DFT results

DFT-r2SCAN run on Pt3Ag5 [#123] finished: N(E) within ~0.2 eV of E_F = 0.704 states/eV per atom